According to transition-state theory on HSE06-D3(BJ)//r2SCAN+rVV10 with a CCSD(T) cluster correction, the reaction SiCl2(g) + Cl* → SiCl3* (insertion in a surface bond) at a surface Si atom on Si(111):Cl (cell cross-section 1.15 nm² parallel to the surface) (remark: not checked against measurements) has a log10 of the rate constant in s⁻¹ from the adsorbed state at 800 °C of 5.6.

According to transition-state theory on r2SCAN+rVV10, the etch step (*O)3SiCl + HF(g) + NH3(g) → (*O)3SiF + HCl(g) + NH3(g) (HF replacing Cl, with NH3 as the proton's relay) on α-cristobalite SiO2(101) with 4.9 Cl per nm² (1.63 nm² cell) (remark: this method missed its lab check on barriers; the products lie above the transition state) has a log10 of the rate constant in s⁻¹ for reaction from the adsorbed state at 25 °C of 5.4, a log10 of the rate constant in s⁻¹ for reaction from the adsorbed state at 250 °C of 7.6 and a log10 of the rate constant in s⁻¹ for reaction from the adsorbed state at 600 °C of 8.8.

At the transition-state theory on rev-vdW-DF2//r2SCAN+rVV10 level, the reaction Si-H* + MoO2Cl2 → Si-MoO2Cl* + HCl (ligand exchange on a hydrogen-ended surface) on Si0.5Ge0.5(100)-(2×1) slab whose dimer atoms each carry one H (cell cross-section 1.22 nm² parallel to the surface) (remark: not checked against measurements; one random arrangement of the alloy) shows a log10 of the rate constant in s⁻¹ from the adsorbed state at 300 °C of 2.9 and a log10 of the rate constant in s⁻¹ from the adsorbed state at 400 °C of 4.4.